{"compound": "gas-phase protolysis Ti(N(CH3)2)2Cl2 + N2H4 → Ti(N(CH3)2)(NH2NH)Cl2 + HN(CH3)2", "method": "ωB97X-D3(BJ)", "Ti–N bond distance (reacting bond, first reactant) [Å]": 1.84, "Mayer's bond order for the reacting titanium-nitrogen bond in the first-listed reactant": 1.15, "Hirshfeld atomic charge on titanium in reactant 1 [e]": 0.45, "reacting H-N bond distance in reactant 2 [Å]": 1.02, "H–N Mayer bond order in the second reactant (reacting bond)": 0.99}